MgNb2Si [P42/n] was studied in DFT (r2SCAN), where its volumetric mass density equals 5.65 g/cm³, its energy relative to the most stable decomposition products equals 215 meV atom⁻¹, its cohesive energy per atom equals 5.09 eV atom⁻¹ and its DOS(EF) equals 0.54 per eV per atom. Within DFT (r2SCAN), the (11-22) surface of NaBaTaReO6 [P63mc] is found to have a surface energy γ of 1.28 J m-2. Within DFT (r2SCAN), Al9BaFe2 [P6/mmm] is found to have a maximum magnetic moment on an individual atom of 1.19 Bohr magnetons, a volume magnetization μ0M of 0.00 T, a magnitude of the spin polarisation of the Fermi-level density of states of 0.00 % and an energy of the lowest non-ferromagnetic order relative to the ferromagnetic state of -29 meV per magnetic atom. Be2Te3Zn [C2] was studied in r2SCAN+rVV10, where its enthalpy of formation equals -0.48 eV atom⁻¹. TlAuS2 [P4/mbm] was studied in DFT (r2SCAN), where its volume equals 25.2 Å3/atom. Within r2SCAN+U+rVV10, Bi2Ni2O5 [P21/c] is found to have a calculated smallest direct gap of 2.36 eV. Within DFT (r2SCAN), BPd [P-3] is found to have an enthalpy of formation of -0.02 eV atom⁻¹. Within DFT (r2SCAN), Ca2O5Sc2 [P-1] is found to have an enthalpy of formation of -3.50 eV atom⁻¹.